| compound | case | functional | result |
|---|---|---|---|
| TS3 for Si–Ge bond cleavage in Si(OH)2F-GeH3 (SiGe cluster model) by aqueous OH⁻ | 3 further explicit waters, etchant at 1 mol/L, associative path; at this point: H transfer | B3LYP-D4/C-PCM | interatomic distance r(Si-Ge) for the bond to the departing group 4.104 Å; magnitude of the unstable-mode frequency 1365 cm-1 |
| the first intermediate in the aqueous cleavage of the Si-Ge bond of SiH(OH)2-GeH3 (a cluster model of SiGe) by HF with H3O⁺ | 3 further explicit waters, etchant at 1 mol/L, its parts already together, associative path; at this point: adduct | B3LYP-D4/C-PCM | interatomic distance r(Si-Ge) for the bond to the departing group 2.491 Å; new Si–F bond length 1.738 Å; ∠(new bond, bond to LG) 179 degrees |
| second transition state for hydrolysis of the Si–Ge bond in the SiGe cluster model SiH2(GeH3)-GeH3 in water | 2 further explicit waters, in pure water, direct path with no adduct; at this point: 2 H transfers | B3LYP-D4/C-PCM | interatomic distance r(Si-Ge) for the bond to the departing group 4.254 Å; magnitude of the unstable-mode frequency 849 cm-1 |
| second saddle point along the reaction coordinate for Si–Ge cleavage by HF2⁻ in water (SiGe modeled as a Si(GeH3)(OH)2-GeH3 cluster) | 2 further explicit waters, etchant at 1 mol/L, associative path; at this point: Si-Ge breaks | B3LYP-D4/C-PCM | interatomic distance r(Si-Ge) for the bond to the departing group 3.152 Å; magnitude of the unstable-mode frequency 57 cm-1 |
| the first transition state in the aqueous cleavage of the Si-Ge bond of Si(GeH3)(OH)F-GeH3 (a cluster model of SiGe) by HF2⁻ | 3 further explicit waters, etchant at 1 mol/L, associative path; at this point: Si-F forms | B3LYP-D4/C-PCM | interatomic distance r(Si-Ge) for the bond to the departing group 2.393 Å; magnitude of the unstable-mode frequency 68 cm-1; Si-F distance (forming bond) 2.193 Å; angle between the incoming and leaving groups at the reaction center 81 degrees |
| intermediate of the Si(GeH3)(OH)2-GeH3 + HF reaction (SiGe cluster model, Si–Ge cleavage, in water) | 1 further explicit water, etchant at 1 mol/L, associative path; at this point: adduct | B3LYP-D4/C-PCM | interatomic distance r(Si-Ge) for the bond to the departing group 2.397 Å; new Si–F bond length 1.756 Å; ∠(new bond, bond to LG) 89 degrees |